| formula | symmetry | system | method | remark | result |
|---|---|---|---|---|---|
| Lu<sub>2</sub>WO<sub>6</sub> | P2/c | - | DFT-HSE06 | - | theoretical E<sub>g</sub> (direct) 4.81 eV; theoretical band gap in the presence of spin-orbit coupling 4.73 eV; volumetric mass density 9.70 g/cm³; formation energy with respect to competing phases -13 meV/atom |
| Ca<sub>3</sub>SnSe<sub>4</sub> | R-3m | temperature: 300 | derived from AMSET without the carriers' screening of phonons (r2SCAN's bands fitted to HSE06's, with spin-orbit coupling), and from the phonons' Boltzmann equation (r2SCAN) | - | ZT_max (n-type, T = 600 K, κ<sub>ph</sub> scaled from 300 K) 0.122 |
| SrIn<sub>12</sub>O<sub>19</sub> | P6<sub>3</sub>/mmc | - | DFT-r2SCAN | - | atomic volume 13.6 Å³/atom |
| Ba<sub>3</sub>Bi<sub>5</sub> | Fdd2 | - | r2SCAN+rVV10 | - | volumetric mass density 7.80 g/cm³; formation energy with respect to competing phases 1 meV/atom; cohesive energy 3.31 eV/atom; density of states at the Fermi level 0.40 per eV per atom |
| La<sub>5</sub>Ni<sub>6</sub> | Cmmm | - | DFT-r2SCAN | - | theoretical E<sub>g</sub> 0.00 eV |
| ZnInGaTe4 | I-4 | - | DFT-HSE06 | - | theoretical E<sub>g</sub> 1.80 eV |
| ScHf<sub>2</sub>N<sub>3</sub> | P-3m1 | - | DFT-r2SCAN | - | volumetric mass density 10.69 g/cm³; formation energy with respect to competing phases 11 meV/atom; cohesive energy 7.26 eV/atom; density of states at the Fermi level 0.24 per eV per atom |
| CrTi4N5 | I4/m | double counting: following, bands: r2scan, kelvin: 600 | r2SCAN+DMFT at 600 K, paramagnetic, with an assumed rate for phonons | with mostly assumed scattering | DMFT-calculated specific electrical resistance at 600 K 67 μΩ·cm |
| NiTeO<sub>4</sub> | P2<sub>1</sub>/c | - | DFT-r2SCAN | - | Λ<sub>50</sub> at room temperature (phonon BTE, r2SCAN) 53.7 nm; relative weight of four-phonon processes in the scattering of heat-conducting phonons at room temperature (r2SCAN Boltzmann transport) 4.1 % |
| Au2Cd3In | Pmc21 | - | DFT-r2SCAN | - | atomic volume 21.1 Å³/atom |
| Zr<sub>4</sub>Se | P2/c | - | DFT-r2SCAN | - | theoretical E<sub>g</sub> 0.00 eV |
| CuZn<sub>2</sub>GaTe<sub>4</sub> | I-42m | - | r2SCAN+rVV10 | - | κ<sub>L</sub> along the highest-κ direction at room temperature (r2SCAN, BTE) 13.18 W m⁻¹ K⁻¹ |
| AgZn<sub>2</sub>GaS<sub>4</sub> | I-42m | - | DFT-r2SCAN | - | a-axis lattice thermal conductivity at room temperature (r2SCAN, phonon BTE) 5.08 W m⁻¹ K⁻¹; κ<sub>lat</sub>,b (300 K, BTE, r2SCAN) 5.08 W m⁻¹ K⁻¹; c-axis κ<sub>lat</sub> at room temperature from first-principles Boltzmann transport (r²SCAN) 4.34 W m⁻¹ K⁻¹; Λ<sub>50</sub> at room temperature (phonon BTE, r2SCAN) 99.7 nm; isotope-pure κ<sub>ph</sub> at room temperature, averaged over directions (BTE, r2SCAN) 4.90 W m⁻¹ K⁻¹; relative weight of four-phonon processes in the scattering of heat-conducting phonons at room temperature (r2SCAN Boltzmann transport) 24.0 % |
| aluminum monosulfide (AlS) | R3m | - | TASK | - | theoretical direct–fundamental bandgap difference (TASK) 0.99 eV |
| (201) NbMo<sub>4</sub> surface | C2/m | - | DFT-r2SCAN | - | vacuum work function 3.92 eV |
| Y<sub>12</sub>MgNi<sub>6</sub> | Im-3 | - | DFT-r2SCAN | - | G-modulus 21 GPa; elastic modulus 55 GPa |